Computed values

Compound; Space group; System; Functional; Result
Ag₂CaLi₂Sb₂; R3̄m, No. 166; -; DFT (r2SCAN); "ρ_calc 5.548 g/cc; avg. NN distance rNN 2.851 angstrom; unit-cell edge length a 4.674 angstrom; c-axis lattice parameter 24.36 angstrom; mean distance d_avg of the 10 nearest atoms from the Sb site 3.019 angstrom"
Cu₅AgNi; R3m, No. 160; +2% biaxial strain in the (0001) plane, other dimensions held; hybrid DFT (HSE06); calculated energy band gap 0.00 eV